Computed values

| Compound | Space group | System | Method | Remark | Result |
|---|---|---|---|---|---|
| O vacancy in an m-HfO2(010) stack contacted on both sides by W(110) electrodes | - | 7.0 Å from the electrode's outer plane at interface 2, in the monoclinic HfO2, at a site bonded to 3 Hf, 9.4×10¹³ per cm² | HSE06 | one site in one model; includes a wider rearrangement of the stack; not checked against measurements | defect formation energy, EF set by the metal electrode, μ from the total energy of the O2 molecule 6.53 eV; energy to transfer this site's O into an inner interstitial site of the electrode (negative if energetically favourable) 7.19 eV; energy to move O from this site to the nearer interface (negative if favorable) 2.44 eV |
| short-circuited Au(111)/Hf0.5Zr0.5O2(111)/Au(111) capacitor with the film in the ferroelectric Pca2_1 phase | - | 6 cation planes thick, ordered alloy, fcc Au strained to fit the film, abrupt single-domain model, polarization counted from cubic fluorite | PBEsol with a finer k-mesh on r²SCAN+rVV10 geometries | the same calculation in HSE06 missed its lab check; the electrode is strained by up to 7.2%; an electrode reconstructed | conduction-band offset from the electrode Fermi level (P away from the interface) 2.22 eV; electron injection barrier at the electrode to which the polarization points 1.89 eV; EF − EV at the interface that the polarisation points away from 1.81 eV; p-type Schottky barrier with polarisation pointing towards the interface 2.14 eV |
| α-cristobalite SiO2 (101) with silanol number αOH = 4.9 nm⁻² (single silanols) | - | N atom (in C9H22N3, which has no bond to the surface; bonded to H and 2 C; donating an H bond to O) of reacted N,N'-diisopropyl-N'',N''-dimethylguanidine (turned into C9H22N3 (with H from the slab, with no bond to the surface)), coverage 0.61 per nm² | HSE06 ΔSCF on r²SCAN+rVV10 geometries | not checked against measurements; other products may be lower | core-level N 1s binding-energy shift (relative to N bonded to H and 2 C in gaseous Hguan) 0.60 eV |
| amorphous indium gallium zinc oxide with an atomic ratio of In:Ga:Zn = 1:1:4 | - | O atom (neighbours Ga at 1.83 Å (which has 4 O), Ga at 1.85 Å (4 O), In at 2.23 Å (6 O); 2.88 Å from the defect) at an O vacancy holding one H (charge +1; as H on metal; the missing O was bonded to 1 In, 1 Ga and 1 Zn; nearest metals In at 1.8 Å, Zn at 2.5 Å, Ga at 2.6 Å, In at 3.2 Å and Zn at 3.4 Å) | LAK on r²SCAN geometries | such values missed their lab check; a learned potential made the glass | ¹⁷O QCC (C_Q) 5.19 MHz; quadrupole asymmetry parameter η 0.09 |
| am-InGaZnO4 | - | Ga atom (bonded to 4 O at 1.79 to 1.86 Å), defect-free, quenched sample 8 | HSE06 on r²SCAN geometries | such values missed their lab check; a learned potential made the glass | ⁷¹Ga quadrupolar coupling constant C_Q -12.7 MHz |
| amorphous Al2O3 with 7.2 OH per nm² | - | reaction [C4H12NSi]* + Mo(cht)(CO)3 → [C4H12NSi]Mo(cht)(CO)2* + CO (Mo(cht)(CO)3 = tricarbonyl(cycloheptatriene)molybdenum) at a full inhibitor layer of bis(dimethylamino)dimethylsilane (bound by SiMe2(NMe2)2 + H* → SiC4H12N* + C2H7N; 1.8 per nm²), 1.11 nm² cell | ωB97M-V//r²SCAN+rVV10 | not checked against measurements; one patch of a glass that a learned potential made; the slab has a lower form | energy change of reaction from isolated reactants to adsorbed products 0.44 eV; reaction energy between isolated reactants and isolated products 0.64 eV |
| antipolar orthorhombic (Pbca) Hf0.5Zr0.5O2 with Al on 6.25% of the cation sites and compensating vacancies on 1.56% of the O sites | - | clamped to the polar phase's (111) plane at -1% biaxial strain, in its own lowest orientation, one quasi-random Hf15Zr15Al2O63 cell | r²SCAN | not checked against measurements | calculated VBM–CBM gap (counting any defect levels) 4.14 eV |
| vacuum-separated Hf0.5Zr0.5O2 (011) slab containing 8 cation planes and constructed from the non-centrosymmetric orthorhombic structure (space group Pca2_1) | - | polar axis c, Hf and Zr in alternate planes, with 1 × (3 O replaced by 2 N) on each face per 37 Å² cell | r²SCAN+rVV10 | not checked against measurements | energy of the parent bulk crystal relative to the bulk monoclinic (P21/c) phase 38.7 meV per cation; vacuum level step across the film (positive-polarization side minus negative-polarization side) -0.58 eV |
| bare Ru(0001) | - | reaction [C4H9S]* + Ru(C6H6)(chd) → [C4H9S]Ru(C6H6)* + chd (Ru(C6H6)(chd) = (benzene)(1,3-cyclohexadiene)ruthenium) at a full inhibitor layer of butanethiol (bound by BuSH → C4H9S* + ½ H2; 5.7 per nm²), less one molecule per cell,, 1.57 nm² cell | rev-vdW-DF2//r²SCAN+rVV10 | not checked against measurements; from a constrained structure, not a true saddle | transition-state energy relative to the separated reactants 3.59 eV; Ea from the adsorbed state 4.14 eV |
| Si | Fd-3m | interstitial La at the Lomer edge dislocation, Burgers vector 1/2⟨110⟩, line along ⟨110⟩, glide plane (001), core structure: 5/7 ring, one defect per 15.4 Å of line | r²SCAN | this method missed its lab check; the clean core has a lower form, which was corrected for; the crystal between the cell's cores is strongly sheared | binding energy to the dislocation in charge state +1 (positive = attractive) 3.97 eV; binding energy to the dislocation in charge state 0 (positive = attractive) 3.99 eV; binding energy to the dislocation in charge state -1 (positive = attractive) 4.14 eV |
| amorphous In-Zn oxide (In:Zn = 2:1) | - | O atom (bonded to 3 In; 1.80 Å from the defect) at interstitial H (charge +1; as a hydroxyl; nearest metals Zn at 2.3 Å, In at 2.6 Å, In at 2.6 Å, Zn at 2.6 Å and In at 2.9 Å) | r²SCAN | not checked against measurements; a learned potential made the glass; without the cell's charged background, about 0.2 eV higher per unit of positive charge; with the core hole its sign may differ | initial-state contribution to the O 1s binding energy shift from the average over O atoms in the defect-free film 0.35 eV; O 1s binding energy shift in the initial-state approximation, relative to the same atom without the defect 0.49 eV |
| amorphous In-Ga oxide (In:Ga = 2:1) | - | In atom (bonded to 6 O; 3.24 Å from the defect) at interstitial H (charge -1; as H on metal; nearest metals In at 1.8 Å, In at 2.2 Å, In at 2.5 Å, In at 3.0 Å and In at 3.2 Å) | r²SCAN | such values missed their lab check, which had only other elements; a learned potential made the glass; usually not the lowest form at this charge; includes a lasting rearrangement of the glass; the sign means little, as η is near 1 | ¹¹⁵In quadrupolar coupling constant C_Q 200 MHz; quadrupole asymmetry parameter η 0.93 |
| diamond-cubic Ge | Fd-3m | Ta on Ge's site | r²SCAN with HSE06 band edges | a further charge may be stable; this method missed its lab check | highest thermodynamically stable charge state 0.00 e; q_min (lowest stable charge state) -1 e |
| silicon oxycarbide (amorphous, 9 at% C, 0 at% H, model formula Si42C10O64) | - | reaction Si-C + NH3 → Si-NH2 + H-C of one molecule with one Si-C bond, lowest found in a search over such bonds | r²SCAN+rVV10 | this method missed its lab check on reaction energies; the glass is a bond-switching model | reaction energy ΔE referenced to the isolated molecule and the bare glass, negative if favorable -2.02 eV |
| hcp Pb | No. 194 | - | r²SCAN + spin-orbit coupling | not checked against measurements; the lattice has imaginary phonons at 295 K in one or more functionals | ballistic conductance per unit area across the (0001) plane 0.774 ×10¹⁵ S/m²; ballistic conductance per unit area across the (10-10) plane 0.790 ×10¹⁵ S/m²; ballistic conductance per unit area across the (11-20) plane 0.766 ×10¹⁵ S/m²; ballistic conductance per unit area across the (10-11) plane 0.831 ×10¹⁵ S/m²; orientation-averaged ballistic conductance per unit area 0.814 ×10¹⁵ S/m² |
| reaction Co(CO)3(NO)(g) + 2 SiH3CH3(g) → CoSi2(s) + HCN(g) + 4 CO(g) + 11/2 H2(g) | - | - | r²SCAN+rVV10//rev-vdW-DF2 | this method missed its lab check, putting depositions too far uphill | ΔEel for the reaction 3.67 eV; reaction free energy ΔG(T = 200 °C, pi = 1 bar for each gas) -1.52 eV; reaction free energy ΔG(T = 300 °C, pi = 1 bar for each gas) -2.43 eV; reaction free energy ΔG(T = 400 °C, pi = 1 bar for each gas) -3.35 eV |